First-principles data

CsCuTe₄ [No. 19] / r2SCAN+rVV10 / first-step O₂ uptake by mass: 10.2 %
DyPtSi [No. 62] / r2SCAN / first-step O₂ uptake by mass: 3.1 %
Ni₃Se₂S₄ [No. 14] / r2SCAN / first-step O₂ uptake by mass: 27.7 %
MgPdCu [Pnma] / r2SCAN / first-step O₂ uptake by mass: 4.1 %